Simulation summary

Calculations on the reaction SiCl* + H* → HCl* + Si* on Si-terminated NiSi2(111) with rev-vdW-DF2 yield a d$_{TS}$(Si-Cl), breaking bond of 2.76 Å, a length of the forming Cl-H bond in the transition state of 1.64 Å, a modulus of the imaginary harmonic frequency of the transition structure on a rigid slab of 770 cm⁻¹, a Q$_{ads}$^TS (Bader, net) of -0.14 e and a ΔZPE‡ (forward) of -0.12 eV. Calculations on SiH$_{2}$Cl* dissociation to SiH$_{2}$* + Cl* over Si-terminated HfSi(210) (lattice constants b < c < a) with rev-vdW-DF2 yield a d$_{TS}$(Si-Cl), breaking bond of 2.64 Å, a modulus of the imaginary harmonic frequency of the transition structure on a rigid slab of 108 cm⁻¹, a Q$_{ads}$^TS (Bader, net) of -0.82 e and a ΔZPE‡ (forward) of -0.02 eV. Calculations on the cleavage of adsorbed SiHCl$_{2}$ into adsorbed SiHCl and one Cl adatom on the Si-terminated (021) face of TiSi$_{2}$ in the C49 structure (lattice constants ordered a < c < b) with rev-vdW-DF2 yield a d$_{TS}$(Si-Cl), breaking bond of 2.75 Å, a modulus of the imaginary harmonic frequency of the transition structure on a rigid slab of 33 cm⁻¹, a Q$_{ads}$^TS (Bader, net) of -0.81 e and a ΔZPE‡ (forward) of -0.03 eV. With rev-vdW-DF2, we obtain for the reaction SiH2Cl* → SiH2* + Cl* on Si-terminated CoSi2(111) a d$_{TS}$(Si-Cl), breaking bond of 2.75 Å, a modulus of the imaginary harmonic frequency of the transition structure on a rigid slab of 58 cm⁻¹, a Q$_{ads}$^TS (Bader, net) of -0.35 e and a ΔZPE‡ (forward) of -0.02 eV. With rev-vdW-DF2, we obtain for SiCl$_{3}$OC(CH$_{3}$)(CHC(CH$_{3}$)(O))* → SiCl$_{2}$OC(CH$_{3}$)(CHC(CH$_{3}$)(O))* + Cl* on Co/Si-terminated CoSi(100) a d$_{TS}$(Si-Cl), breaking bond of 2.18 Å, a modulus of the imaginary harmonic frequency of the transition structure on a rigid slab of 144 cm⁻¹, a Q$_{ads}$^TS (Bader, net) of -0.89 e and a ΔZPE‡ (forward) of -0.01 eV. With rev-vdW-DF2, we obtain for SiClOC(CH$_{3}$)(CHC(CH$_{3}$)(O))* → SiOC(CH$_{3}$)(CHC(CH$_{3}$)(O))* + Cl* on the Ru/Si-terminated (110) surface of CsCl-type RuSi a d$_{TS}$(Si-Cl), breaking bond of 2.89 Å, a modulus of the imaginary harmonic frequency of the transition structure on a rigid slab of 70 cm⁻¹, a Q$_{ads}$^TS (Bader, net) of -0.08 e and a ΔZPE‡ (forward) of -0.01 eV. With rev-vdW-DF2, we obtain for the reaction SiCl3F* → SiCl2F* + Cl* on Si-terminated MnP-type RhSi(011) (axes b < a < c) (remark: further bonds break past the saddle) a d$_{TS}$(Si-Cl), breaking bond of 2.21 Å, a modulus of the imaginary harmonic frequency of the transition structure on a rigid slab of 140 cm⁻¹, a Q$_{ads}$^TS (Bader, net) of -0.27 e and a ΔZPE‡ (forward) of -0.03 eV. Calculations on *SiH$_{2}$Cl → *SiH$_{2}$ + *Cl over Ir(111) with rev-vdW-DF2 (remark: further bonds break past the saddle) yield a d$_{TS}$(Si-Cl), breaking bond of 2.50 Å, a modulus of the imaginary harmonic frequency of the transition structure on a rigid slab of 79 cm⁻¹, a Q$_{ads}$^TS (Bader, net) of 0.47 e and a ΔZPE‡ (forward) of -0.02 eV. Calculations on dissociation of adsorbed SiCl$_{2}$I$_{2}$ into SiClI$_{2}$* and Cl* on Si-terminated Mo$_{3}$Si(110) with rev-vdW-DF2 (remark: the barrier may be too low, as DFT didn't follow the whole path) yield a d$_{TS}$(Si-Cl), breaking bond of 2.56 Å, a modulus of the imaginary harmonic frequency of the transition structure on a rigid slab of 45 cm⁻¹, a Q$_{ads}$^TS (Bader, net) of -0.79 e and a ΔZPE‡ (forward) of -0.01 eV. With rev-vdW-DF2, we obtain for *SiCl$_{2}$(CH$_{3}$)$_{2}$ → *SiCl(CH$_{3}$)$_{2}$ + *Cl over Ni(111) (remark: further bonds break past the saddle) a d$_{TS}$(Si-Cl), breaking bond of 2.21 Å, a modulus of the imaginary harmonic frequency of the transition structure on a rigid slab of 109 cm⁻¹, a Q$_{ads}$^TS (Bader, net) of -0.11 e and a ΔZPE‡ (forward) of -0.01 eV. With rev-vdW-DF2, we obtain for *SiHCl → *SiH + *Cl over Ru(0001) (remark: the barrier may be far too high, as the path may not begin at the reactant's lowest pose) a d$_{TS}$(Si-Cl), breaking bond of 2.49 Å, a modulus of the imaginary harmonic frequency of the transition structure on a rigid slab of 94 cm⁻¹, a Q$_{ads}$^TS (Bader, net) of 0.11 e and a ΔZPE‡ (forward) of 0.01 eV. With rev-vdW-DF2, we obtain for the reaction SiClF2* → SiF2* + Cl* on Si-terminated IrSi(011) (axes b < a < c) a d$_{TS}$(Si-Cl), breaking bond of 2.45 Å, a modulus of the imaginary harmonic frequency of the transition structure on a rigid slab of 73 cm⁻¹, a Q$_{ads}$^TS (Bader, net) of 0.05 e and a ΔZPE‡ (forward) of -0.02 eV. With rev-vdW-DF2, we obtain for dissociation of adsorbed SiBr$_{2}$Cl$_{2}$ into SiBr$_{2}$Cl* and Cl* on Si-terminated TaSi$_{2}$(10$\bar{1}$2) a d$_{TS}$(Si-Cl), breaking bond of 2.26 Å, a modulus of the imaginary harmonic frequency of the transition structure on a rigid slab of 86 cm⁻¹, a Q$_{ads}$^TS (Bader, net) of -0.34 e and a ΔZPE‡ (forward) of -0.03 eV. Calculations on the reaction SiClF2* → SiF2* + Cl* on Si-terminated tetragonal MoSi2(112) with rev-vdW-DF2 (remark: the saddle has no imaginary mode on a rigid slab) yield a d$_{TS}$(Si-Cl), breaking bond of 2.44 Å, a Q$_{ads}$^TS (Bader, net) of -0.57 e and a ΔZPE‡ (forward) of -0.02 eV. With rev-vdW-DF2, we obtain for dissociation of adsorbed SiCl$_{2}$I into adsorbed SiClI and an adsorbed Cl atom on Ni-terminated δ-Ni$_{2}$Si(100) (axes b < a < c) a d$_{TS}$(Si-Cl), breaking bond of 2.89 Å, a modulus of the imaginary harmonic frequency of the transition structure on a rigid slab of 78 cm⁻¹, a Q$_{ads}$^TS (Bader, net) of -0.16 e and a ΔZPE‡ (forward) of -0.02 eV. With rev-vdW-DF2, we obtain for SiCl2CH3(a) → SiClCH3(a) + Cl(a) on NiSi(111)-Ni/Si a d$_{TS}$(Si-Cl), breaking bond of 2.98 Å, a modulus of the imaginary harmonic frequency of the transition structure on a rigid slab of 60 cm⁻¹, a Q$_{ads}$^TS (Bader, net) of -0.33 e and a ΔZPE‡ (forward) of -0.03 eV. With rev-vdW-DF2, we obtain for *SiH$_{3}$Cl → *SiH$_{3}$ + *Cl over Cu(111) a d$_{TS}$(Si-Cl), breaking bond of 2.71 Å, a modulus of the imaginary harmonic frequency of the transition structure on a rigid slab of 199 cm⁻¹, a Q$_{ads}$^TS (Bader, net) of -0.35 e and a ΔZPE‡ (forward) of -0.01 eV. Calculations on the reaction SiCl2OCH3* → SiClOCH3* + Cl* on Si-terminated NbSi2(10-12) with rev-vdW-DF2 (remark: the surface itself rearranges) yield a d$_{TS}$(Si-Cl), breaking bond of 2.53 Å, a modulus of the imaginary harmonic frequency of the transition structure on a rigid slab of 60 cm⁻¹, a Q$_{ads}$^TS (Bader, net) of -0.81 e and a ΔZPE‡ (forward) of 0.00 eV. With rev-vdW-DF2, we obtain for SiCl$_{3}$* → SiCl$_{2}$* + Cl* on the Si-terminated tetragonal WSi$_{2}$(112) surface a d$_{TS}$(Si-Cl), breaking bond of 2.60 Å, a modulus of the imaginary harmonic frequency of the transition structure on a rigid slab of 24 cm⁻¹, a Q$_{ads}$^TS (Bader, net) of -0.67 e and a ΔZPE‡ (forward) of -0.02 eV. With rev-vdW-DF2, we obtain for *SiH$_{3}$Cl → *SiH$_{3}$ + *Cl over Mo(110) (remark: it probably has a faster way to split; the saddle is mainly another motion than the bond's breaking) a d$_{TS}$(Si-Cl), breaking bond of 2.11 Å, a modulus of the imaginary harmonic frequency of the transition structure on a rigid slab of 74 cm⁻¹, a Q$_{ads}$^TS (Bader, net) of -0.66 e and a ΔZPE‡ (forward) of 0.01 eV. With rev-vdW-DF2, we obtain for *SiCl(CH$_{3}$)$_{3}$ → *Si(CH$_{3}$)$_{3}$ + *Cl over Co(0001) a d$_{TS}$(Si-Cl), breaking bond of 2.42 Å, a modulus of the imaginary harmonic frequency of the transition structure on a rigid slab of 121 cm⁻¹, a Q$_{ads}$^TS (Bader, net) of -0.09 e and a ΔZPE‡ (forward) of -0.01 eV.